formula, case, method, remark, result
Si vacancy near the interface of SiO2 on the polar faces of 4H-SiC (model 4), "in 4H-SiC, 1.3 Å from C-face SiO2/4H-SiC(000-1) interface 2, site coordinated by 4 C", hybrid DFT (HSE06), one site in one model; one charge is only metastable; the defect moves or rebonds away from this site; this method missed its lab check, -1/-2 CTL referenced to the 4H-SiC VBM 3.51 eV; (-1/-2) level below E_C of 4H-SiC -0.38 eV; (-1/-2) charge transition level above the VBM of amorphous SiO2 6.01 eV; conduction band minimum of amorphous SiO2 minus the (-1/-2) charge transition level 1.47 eV; -2/-3 CTL referenced to the 4H-SiC VBM 4.25 eV; (-2/-3) level below E_C of 4H-SiC -1.12 eV
carbon interstitial (C_i) in the vicinity of the Al2O3–4H-SiC(0001) interface, "3.6 Å into the 4H-SiC from interface 2, the C face, (000-1), of 4H-SiC against Al2O3, bonded to 1 C + 3 Si at charge +2, bonded to 1 C + 3 Si at charge -2", DFT (r2SCAN), one site in one model; not converged with the cell's size; the same calculation in HSE06 missed its lab check, +2/0 CTL referenced to the 4H-SiC VBM 0.69 eV; 0/-1 CTL referenced to the 4H-SiC VBM 1.51 eV